Within a study of an altermagnet's splitting in HSE06 (with r2SCAN's k-mesh correction), Y4Fe3PdO12 (yttrium iron palladium oxide) (P21/c) (remark: from a coarse k-mesh) is found to have a mean altermagnetic spin-splitting energy calculated with the HSE06 hybrid functional of 0.184 eV.
LiCuO2 (lithium copper oxide) (C2/m) (compare: structure) was studied in PBEsol against the same structure, where its ΔE (PBEsol) with respect to the trial's reported lower-lying structure equals 32 meV/atom.
U3Ni20B6 (uranium nickel boride) (Fm-3m) was studied in r²SCAN, where its volume equals 10.6 Å^3/atom.
Within r²SCAN, YMn2AsN (Cmcm) is found to have a ρ of 6.35 g/cm³, a signed distance to the hull of all other phases (positive above) of 41 meV/atom, an atomisation energy per atom of 4.63 eV atom⁻¹ and a DOS at the Fermi level of 0.40 per eV per atom.